Crystal  System  Functional  Remark  BE(F 1s) relative to E$_{vac}$ of the surface prior to adsorption (single-line experimental calibration) [eV]
amorphous HfO$_2$ with 6.7 F atoms/nm²  surface F atom (bonded to Hf; accepting an H bond from N; 1.7 Å below the adsorbate-free surface's top heavy atom) beside intact adsorbed N2H4, areal coverage of 0.84 per square nanometer  r²SCAN ΔSCF on r²SCAN+rVV10 geometries  its lab check passed, but had no case like this; one small patch, and a learned potential made the glass; the surface is metastable, as it has a lower form; a bond of the surface opens  690.80